Calculated properties

r²SCAN+rVV10 run on OH-terminated amorphous HfO2 (6.7 OH nm⁻²), MoCl5 adsorbed on a full inhibitor layer of ethanol (bound by EtOH + OH* → C2H5O* + H2O; 5.9 per nm²), 1.19 nm² cell (remark: not checked against measurements; one patch of a glass that a learned potential made) finished: adsorption energy of the intact molecule, negative when bound = -0.69 eV
DFT-r2SCAN run on interstitial In in amorphous Si4O5N2, charge +2, mean over cells' lowest sites (remark: a learned potential made the glass) finished: Bader charge of In = 1.26 e, total magnetic moment = 1 μ_B
rev-vdW-DF2 run on RhCl(PF3)* dissociation to Rh(PF3)* + Cl* at the (211) surface of rhodium finished: length of the breaking Rh-Cl bond in the transition state = 2.57 Å, absolute value of the transition-state imaginary frequency, frozen slab = 34 cm-1, q_Bader(ads) at the TS = -0.36 e, ZPE correction to Ea,fwd = -0.01 eV
DFT-r2SCAN run on Cl-decorated Σ7 (21-30)[0001] STGB of HCP Ru, 1.64 solute atoms per nm² (remark: this method missed its lab check) finished: lowest segregation energy E_seg,min with respect to the most stable solute site in bulk Ru (negative if bound) = -2.16 eV
r²SCAN-D4//ωB97X-D3(BJ) run on gaseous Sc(MeCp)2, name: bis(methylcyclopentadienyl)scandium (remark: not checked against measurements) finished: vertical ionization potential = 5.08 eV, adiabatic ionisation energy = 4.98 eV
ωB97M-V//r²SCAN+rVV10 run on (110)-oriented silicon terminated with one hydrogen per topmost surface atom, reaction Si-H* + PH3 → Si-PH2* + H2, 1.25 nm² cell (remark: r2SCAN+rVV10 missed its lab check on barriers) finished: activation barrier from the adsorbed state = 2.61 eV, transition-state energy relative to the separated reactants = 2.43 eV
transition-state theory on r²SCAN+rVV10 run on amorphous SiO2 with 4.1 OH per nm², reaction C2H5O* + H2O → EtOH + OH* at a full inhibitor layer of ethanol (bound by EtOH + OH* → C2H5O* + H2O; 3.4 per nm²), 1.45 nm² cell, gas at 10 Pa (remark: this method missed its lab check on layers' densities and losses; one patch of a glass that a learned potential made; the slab has a lower form) finished: Arrhenius activation energy for desorption of the gaseous product at 250 °C = 0.48 eV, log10 of the prefactor of desorption of the gaseous product in s⁻¹ at 250 °C = 16.2, log10(k_des/s⁻¹) of the gaseous product at 250 °C = 11.6
rev-vdW-DF2 run on H atom transfer from adsorbed CH3CHC to the Al-terminated Al3Ti(110) surface, leaving CH2CHC* (remark: not checked against measurements) finished: energy of reaction with all species adsorbed separately = 0.28 eV
ωB97M-V/SMD//B3LYP-D4 run on the fifth transition state in the aqueous cleavage of the Si-N bond of SiF3-N(SiH3)2 (a cluster model of silicon nitride) by H2PO4⁻, 3 further explicit waters, etchant at 1 mol/L, associative path; at this point: H transfer (remark: the vibrations don't confirm a saddle) finished: Wiberg index of the scissile Si–N bond to the leaving group = 0.43, partial charge on the central Si from IAO population analysis = 1.93 e, net atomic charge of the leaving N from IAO population analysis = -1.10 e
DFT-r2SCAN run on InGaZnO4 (amorphous), Zn atom (bonded to 5 O; to 4 O without the defect; 3.83 Å from the defect) at an O vacancy holding two H (charge 0; as two H on metals; the missing O was bonded to 1 Ga and 2 Zn; nearest metals Zn at 1.5 Å, Zn at 2.7 Å, Zn at 2.8 Å, Zn at 3.5 Å and Ga at 3.5 Å) (remark: such values missed their lab check; a learned potential made the glass; the structure isn't a minimum in HSE06; includes a lasting rearrangement of the glass; the sign means little, as η is near 1) finished: QCC C_Q for Zn-67 = -26.6 MHz, η (EFG) = 0.95
RPBE run on Al diffusion along the Σ3 (111)[1-10] symmetric tilt grain boundary in fcc Cu (remark: the same calculation in r2SCAN missed its lab check) finished: ΔE_sub of Al relative to the most stable Al state there = 0.00 eV, E(Al_Cu + V_Cu pair) − E(most stable Al state there) = 0.98 eV
RPBE on r²SCAN geometries run on scandium trialuminide (Al3Sc) (Pm-3m, #221), (111) coherent twin boundary, under 2% tensile biaxial strain in the plane (remark: not checked against measurements) finished: fault energy per unit area = 28.6 mJ/m²
harmonic transition-state theory on r²SCAN+rVV10//rev-vdW-DF2 run on reaction cyclo[CCHCHCHCHCH]* → CHCHCHCHCHC* on Al-terminated γ-TiAl(110) (remark: the same calculation in rev-vdW-DF2 missed its lab check on barriers; the slab's lower magnetic state isn't used) finished: log10 k_fwd (s⁻¹) at 200 °C = 7.4, log10 k_fwd (s⁻¹) at 300 °C = 8.1, log10 k_fwd (s⁻¹) at 400 °C = 8.6, common logarithm of the rate constant of the back reaction in s⁻¹ at 300 °C = 3.4
optB88-vdW//rev-vdW-DF2 run on decomposition of surface-bound Si2H6 to surface-bound SiH3SiH2 and H on Mo(110) with 2.9 coadsorbed (CH3)3CN per nm², 1.75 nm² cell (remark: the same calculation in rev-vdW-DF2 missed its lab check on clean surfaces' barriers; it may split as it lands; the saddle is mainly another motion than the bond's breaking) finished: forward activation barrier from the adsorbed reactant = 0.28 eV
rev-vdW-DF2 run on A15 Mo3Al (remark: not checked against measurements) finished: harmonic ΔG of formation at 200 °C = -0.214 eV atom⁻¹, harmonic ΔG of formation at 300 °C = -0.210 eV atom⁻¹, harmonic ΔG of formation at 400 °C = -0.207 eV atom⁻¹
PBEsol (partly with r²SCAN force constants) + T-matrix and Boltzmann transport run on wurtzite gallium mononitride, O substituting for N, charge +1, no free-carrier scattering, 1e20 defects/cm³, averaged over directions (remark: the same calculation in r2SCAN missed its lab check on dopants that give free carriers; the defect's scattering is probably a little low) finished: κ_lat at 300 K with the defect modeled as a pure force-constant perturbation = 184 W/(m K)
HSE06 on r²SCAN geometries run on amorphous Ga-Zn-O with Ga:Zn = 5:1, Ga atom (bonded to 4 O; 3.54 Å from the defect) at an O vacancy (charge +2; the missing O was bonded to 3 Ga; nearest metals Ga at 2.3 Å, Ga at 2.3 Å, Ga at 2.6 Å, Ga at 2.8 Å and Ga at 3.5 Å) (remark: such values missed their lab check; a learned potential made the glass) finished: C_Q(⁷¹Ga) = -16.8 MHz
r²SCAN-D4//ωB97X-D3(BJ) run on gas-phase formation of IrH(acac)(CH3)(CO)2 from Ir(acac)(CO)2 and CH4 via oxidative addition, acac: acetylacetonate (remark: the same calculation in ωB97M-V missed its lab check on transition metals' reaction enthalpies; a species has a lower, rearranged form) finished: ΔrH(298 K) = 54.1 kJ/mol
optB88-vdW//rev-vdW-DF2 run on adsorbed MoF6 on the Mo–Si-terminated t-MoSi2(110) surface (t = tetragonal) (remark: the same calculation in rev-vdW-DF2 missed its lab check) finished: adsorption energy (negative values indicate binding) = -2.20 eV, formation energy relative to Mo(s), HF(g) and H2(g) = -4.08 eV
rev-vdW-DF2//r²SCAN+rVV10 run on bare W(110), reaction SiH(NMe2)3 → SiH(NMe2)2* + NMe2* (SiH(NMe2)3 = tris(dimethylamino)silane) at a full inhibitor layer of (dimethylamino)trimethylsilane (bound by SiMe3(NMe2) → SiC5H14N* + ½ H2; 2.0 per nm²), 1.48 nm² cell (remark: not checked against measurements; an unconfirmed saddle; other bonds change too; the inhibitors move aside, over an unknown barrier) finished: transition-state energy relative to the separated reactants = 0.97 eV, activation barrier from the adsorbed state = 1.55 eV, ΔETS, inhibited minus uninhibited surface, each at its best site = 2.70 eV
DFT-r2SCAN run on amorphous Ga2O3, H atom (neighbours Ga at 1.65 Å (which has 4 O), Ga at 1.73 Å (4 O); nearest O at 2.40 and 2.47 Å) at an O vacancy holding one H (charge +1; as H on metal; the missing O was bonded to 3 Ga; nearest metals Ga at 1.7 Å, Ga at 1.8 Å, Ga at 2.4 Å, Ga at 3.0 Å and Ga at 3.1 Å) (remark: such values missed their lab check, which had only other elements; a learned potential made the glass; includes a lasting rearrangement of the glass) finished: ²H C_Q = 0.070 MHz, η (EFG) = 0.54
r²SCAN+rVV10 run on Bi single atom + V_S(top) + V_S(bottom), same column, in free-standing 1H-MoS2 monolayer (remark: not checked against measurements) finished: out-of-plane migration barrier through the layer from the landing site = 4.42 eV
optB88-vdW//rev-vdW-DF2 run on Ni(tmeda)Cl2 adsorbed on Si-terminated NiSi2(111), tmeda: tetramethylethylenediamine (remark: the same calculation in rev-vdW-DF2 missed its lab check; some starts fell apart, so it may be short-lived) finished: adsorption energy (negative values indicate binding) = -1.75 eV, ΔE_form, energy zero set by solid Ni and CH4, NH3, HCl and H2 gases = 3.13 eV
ωB97M-V//ωB97X-D3(BJ) run on the gas-phase dissociative electron attachment e⁻ + YF2 → YF + F⁻ (remark: not checked against measurements) finished: thermochemical threshold Eth(0 K) = 2.87 eV